Computed values

Mo((CH3)3CN)2Cl2* → Mo(CH3C(CH2)(CH3)N)((CH3)3CN)Cl2* + H* over Mo(110) at 6.8 preadsorbed Cl per nm², slab cell with a surface area of 1.75 nm²
functional: r²SCAN+rVV10//rev-vdW-DF2
remark: the same calculation in rev-vdW-DF2 missed its lab check on clean surfaces' barriers
saddle-point energy with respect to the gaseous reactant: -1.53 eV
ΔΔE_TS (covered − clean, each vs. gas phase): 3.86 eV

loss of one H atom from adsorbed CH3CH(CH3)OH to the Ir(111) surface, leaving CH3CH(CH3)O* and H*, at a PF3 precoverage of 2.9 per nm², slab cell with a surface area of 1.03 nm²
functional: RPBE//rev-vdW-DF2
remark: any barrier to entering the layer is left out
saddle-point energy with respect to the gaseous reactant: 1.02 eV

reaction Rh(CH2CHCHCH2)(Cp)* → Rh(Cp)* + CH2CHCHCH2* on Rh(211) precovered with 1.7 (Cp) per nm², slab cell with a surface area of 1.78 nm²
functional: RPBE//rev-vdW-DF2
remark: the layer rearranges into a higher form than its reference, and a lower one may exist; the search may have missed a lower arrangement of the layer
saddle-point energy with respect to the gaseous reactant: 0.92 eV
ΔΔE_TS (covered − clean, each vs. gas phase): 2.11 eV

reaction Ru(C2H5)Cp(CO)2* → Ru(C2H5)(CO)2* + (Cp)* on Ru(0001) precovered with 3.1 C2H5 per nm², slab cell with a surface area of 1.59 nm²
functional: r²SCAN+rVV10//rev-vdW-DF2
remark: the same calculation in rev-vdW-DF2 missed its lab check on clean surfaces' barriers; the barrier may be too high, as the path starts above the reactants' lowest state; the path may rise further; any barrier to entering the layer is left out; only an estimate, as no saddle converged
saddle-point energy with respect to the gaseous reactant: -2.41 eV

reaction Pt(CH3)3(Cp)* → Pt(CH2)(CH3)2(Cp)* + H* on Si-terminated PtSi(011) (axes b < a < c) precovered with 15.8 Si per nm², slab cell with a surface area of 1.58 nm²
functional: RPBE//rev-vdW-DF2
remark: the search may have missed a lower arrangement of the layer
saddle-point energy with respect to the gaseous reactant: 2.15 eV

reaction Cu(hfac)(cod)* → Cu(hfac)* + cod* on Al-terminated θ-CuAl2(001) precovered with 1.6 hfac per nm², 1.83 nm² cell, cod: 1,5-cyclooctadiene, hfac: hexafluoroacetylacetonate
functional: RPBE//rev-vdW-DF2
remark: the barrier may be far too high, as the path may not begin at the reactant's lowest pose; the surface itself rearranges; the layer rearranges into a higher form than its reference, and a lower one may exist; further bonds break past the saddle
saddle-point energy with respect to the gaseous reactant: 1.63 eV

decomposition of RuF5* to RuF4* + F* over aluminum-terminated RuAl(100) with preadsorbed ruthenium (22.3 atoms/nm²), slab cell with a surface area of 1.07 nm²
functional: optB88-vdW//rev-vdW-DF2
remark: the same calculation in rev-vdW-DF2 missed its lab check on clean surfaces' barriers; the layer has a lower arrangement that the search missed; counts from the reactant's rearranged layer; the layer is metastable; further bonds break past the saddle
saddle-point energy with respect to the gaseous reactant: -5.39 eV
ΔΔE_TS (covered − clean, each vs. gas phase): 3.18 eV

Ni(CO)4* → Ni(CO)3* + CO* on the Ni/Si-terminated NiSi(111) surface with 7.8 preadsorbed Ni atoms/nm², slab cell with a surface area of 1.16 nm²
functional: optB88-vdW//rev-vdW-DF2
remark: the same calculation in rev-vdW-DF2 missed its lab check on clean surfaces' barriers; the saddle is mainly another motion than the bond's breaking
saddle-point energy with respect to the gaseous reactant: -2.54 eV